With HSE, we obtain for Ag in an interstitial position (Agᵢ) in ordered Hf₀.₅Zr₀.₅O₂ (#7) (atomically ordered alloy, minimum-energy site along the migration pathway) (remark: a rival form or path lies close; not checked against measurements) a relaxation volume (charge +1, Fermi level at the valence band top) of 17.7 Å³ and a relaxation volume (charge +1, Fermi level at the conduction band bottom) of 19.4 Å³.
With r2SCAN+rVV10, we obtain for the reaction Ru(CO)3* → Ru(CO)3(g) at the added Ru atom (originally bonded to 3 Ru) on Ru(0001) with an adatom (1.57 nm² slab cell) (remark: not checked against measurements; a state may be metastable; its electronic state is in doubt) a desorption energy of the etch product of 4.20 eV.
Calculations on an O atom (bonded to 2 Ga and 1 Zn; 2.68 Å from the defect) at an O vacancy (charge 0; the missing O was bonded to 1 In and 2 Ga; nearest metals Ga at 1.4 Å, In at 1.7 Å, Ga at 2.9 Å, Zn at 3.3 Å and Ga at 3.4 Å) in amorphous In-Ga-Zn oxide (In:Ga:Zn = 1:2:1) with HSE06 on r2SCAN geometries (remark: such values missed their lab check; a learned potential made the glass) yield a quadrupole coupling C_Q of ¹⁷O of 4.66 MHz.
With ωB97X-D3(BJ), we obtain for gaseous MoH2Cl (name: chlorodihydridomolybdenum) a zero-point energy of 0.346 eV.
Calculations on an isolated pair of neutral Mg and Te atoms (lowest electronic state found, relative to the separate atoms) with scalar-relativistic MP2 (remark: not checked against measurements) yield an interaction energy (2 Å apart) of 0.121 eV, an interaction energy (2.2 Å apart) of -1.258 eV and an interaction energy (2.4 Å apart) of -1.647 eV.
Calculations on gas-phase NH₂⁺ formation via e⁻ + SnH(NH₂) → SnH + NH₂⁺ + 2e⁻ with ωB97M-V//ωB97X-D3(BJ) (remark: not checked against measurements) yield a thermochemical threshold energy at 0 K of 14.28 eV.
With LDA, we obtain for layered hexagonal (held flat) GaN with Mg on 16.7% of the cation sites and Hf on 16.7% of the cation sites (stress-free, one quasi-random Ga32Mg8Hf8N48 cell) (remark: the same calculation in HSE06 missed its lab check) a calculated band gap (counting any defect levels) of 1.58 eV.
Calculations on an extra Rh atom in fluorosilicate glass (SiOF) with 7% F (charge 0, mean over cells' lowest sites) with PBEsol on r2SCAN geometries (remark: not checked against measurements; the glass is a bond-switching model) yield a solution energy (against bulk Rh) of 4.67 eV and a solution energy (against a free Rh atom) of -2.00 eV.
Calculations on gaseous VF4 (name: vanadium tetrafluoride) with ωB97M-V without VV10//ωB97X-D3(BJ) (remark: a structure keeps a stray imaginary mode) yield a dipole moment of 0.00 D.
With r2SCAN with half a core hole, we obtain for an O atom (neighbours Zn at 1.87 Å (which has 3 O), Zn at 2.02 Å (5 O), Zn at 2.06 Å (4 O), Zn at 2.14 Å (5 O)) in amorphous multicomponent oxide with In, Ga and Zn cations in a mole ratio of 1:1:4 (sample 1, generated by quenching, no defect introduced, smeared by 1 eV, energy axis anchored to the peak position measured for ZnO) (remark: not checked against measurements; a learned potential made the glass) a peak cross-section of the O K-edge absorption (1st of 4 peaks) of 0.97 Mb, a peak cross-section of the O K-edge absorption (2nd of 4 peaks) of 0.91 Mb, a peak cross-section of the O K-edge absorption (3rd of 4 peaks) of 0.93 Mb and a peak cross-section of the O K-edge absorption (4th of 4 peaks) of 0.56 Mb.
Calculations on a gain peak (mostly the antisymmetric deformation of CH3 bonded to C) in the infrared difference spectrum (after less before, reacting groups only, field normal to the surface, 20 cm-1 line width) of the step O-H* + Mo(NtBu)2(NMe2)2 → O-Mo(NtBu)2(NMe2)* + HNMe2 on α-cristobalite SiO₂(101) with a single-silanol density of 4.9 nm⁻² (1.6 nm² per periodic cell) with r2SCAN+rVV10 (remark: not checked against measurements; the product may have lower forms) yield an infrared intensity gained (per cell, as that of one line of the same height) of 16 km/mol.
With r²SCAN, we obtain for a Zn atom (bonded to 4 O; 3.08 Å from the defect) at an O vacancy holding one H (charge -1; as H on metal; the missing O was bonded to 2 In and 1 Zn; nearest metals In at 1.9 Å, Zn at 2.1 Å, In at 2.2 Å, In at 3.2 Å and Zn at 3.6 Å) in amorphous InZnO_x (In/Zn = 1/1) (remark: not checked against measurements; a learned potential made the glass; the structure isn't a minimum in HSE06; it may ionize in a larger cell; metals trap two of the electrons, and in HSE06 such forms are almost never as stable as charge +1; without the cell's charged background, about 0.2 eV higher per unit of positive charge; with the core hole its sign may differ) an initial-state Zn 1s binding-energy shift (relative to its element's mean in the defect-free film) of -0.02 eV and an initial-state Zn 1s binding-energy shift (relative to the same atom without the defect) of 0.06 eV.
With r2SCAN-D4/SMD//B3LYP-D4 with no outer waters, we obtain for the ligand-exchange equilibrium [Mn(NH₃)(H₂O)₆]²⁺ + NH₃ ⇌ [Mn(NH₃)₂(H₂O)₄]²⁺ + 2 H₂O in water (remark: the same calculation in ωB97M-V/SMD missed its lab check; the method's mean absolute error on like measurements is 8.8 log units) a log10 of the binding constant at 25 °C of 7.6.
Calculations on GaMe3 adsorbed on bare β-Si3N4(0001) (coverage 0.67 per nm², reacted: split into Ga (on N) and 3 × CH3 (on Si), 3 Ga-C bonds opened) with r2SCAN+rVV10 (remark: the surface is metastable, as it has a lower form) yield a net Bader charge on the adsorbate's original atoms of -0.51 e and a vacuum level shift on adsorption of -0.53 eV.
Calculations on Co(acac)2 adsorbed on Si-terminated CoSi2(111) precovered with 16.1 Si per nm² (1.49 nm² cell, acac: acetylacetonate) with optB88-vdW//rev-vdW-DF2 (remark: the same calculation in rev-vdW-DF2 missed its lab check on clean surfaces) yield an adsorption energy (negative if bound) of -2.17 eV and a change in adsorption energy from the clean surface (positive if weaker) of -0.18 eV.
Calculations on niobium disilicide (#180) (Nb-rich by 0.2 at.%) with PBEsol + transition-state theory with r2SCAN vibrations (remark: the same calculation in r2SCAN missed its lab check on diffusion in compounds; a lower path may exist) yield a Arrhenius activation energy at 300 °C of the net-transport (not tracer) diffusivity of Si (in the basal plane) of 1.92 eV, a log10 of the net-transport (not tracer) diffusivity of Si in cm²/s at 100 °C (in the basal plane) of -29.0, a log10 of the net-transport (not tracer) diffusivity of Si in cm²/s at 300 °C (in the basal plane) of -19.9 and a log10 of the net-transport (not tracer) diffusivity of Si in cm²/s at 400 °C (in the basal plane) of -17.4.